{"formula": "hydroxylated α-cristobalite SiO2(101) (single silanols, 4.9 OH/nm²)", "case": "band of the O-C stretch of CH3 bonded to O (mixed with the skeletal bend at Hf bonded to five O; the 3rd highest in wavenumber of 3 such; one mode per cell) at the reacting site after the step O-H* + Hf(OMe)4 → O-Hf(OMe)3* + MeOH, 1.6 nm² supercell", "xc": "r2SCAN+rVV10", "remark": "such values missed their lab check in r2SCAN+rVV10; the product may have lower forms", "harmonic wavenumber [cm-1]": 1062, "harmonic wavenumber with D in place of H [cm-1]": 1045}